HSE06 gives N on O's site next to interstitial F in α-quartz SiO2 (P3221) (charge -1, spin 1/2, about C1 symmetry, nucleus: O with 2 Si at 1.60 to 1.63 Å, 2.74 Å from the atom with the most spin) a ¹⁷O isotropic hyperfine coupling constant of -0.12 MHz, an anisotropic part b of the ¹⁷O hyperfine interaction (A∥ = a_iso + 2b) of -1.50 MHz, a ¹⁷O quadrupole coupling constant of -5.27 MHz, an electric field gradient asymmetry parameter of 0.20, a Voronoi atomic spin population ρ of 0.007 electrons and a PAW-sphere p spin population of the atom of 0.006 electrons.

HSE06 predicts that a Ru interstitial defect in monoclinic HfO2 (charge +3, spin 1/2, about Ci symmetry, nucleus: O with 4 Hf at 2.15 to 2.71 Å and 1 Ru at 2.18 Å, 2.18 Å from the atom with the most spin, mean of 2 alike) has a ¹⁷O isotropic hyperfine coupling constant of 0.09 MHz, an anisotropic part b of the ¹⁷O hyperfine interaction (A∥ = a_iso + 2b) of -1.82 MHz, a ¹⁷O quadrupole coupling constant of -5.52 MHz, an electric field gradient asymmetry parameter of 0.34, a Voronoi atomic spin population ρ of 0.000 electrons and a PAW-sphere p spin population of the atom of -0.003 electrons.

r²SCAN on HSE06 geometries predicts that an Al vacancy in α-Al2O3 (R-3c, rhombohedral) (charge +2, spin 3/2, about C1 symmetry, nucleus: O with 4 Al at 1.86 to 2.06 Å, 2.29 Å from the atom with the most spin) (remark: a lower, rearranged state exists; the state is in doubt; in a test radical the isotropic part was over 25% off the all-electron value) has a ¹⁷O isotropic hyperfine coupling constant of -12.9 MHz and an anisotropic part b of the ¹⁷O hyperfine interaction (A∥ = a_iso + 2b) of -8.82 MHz.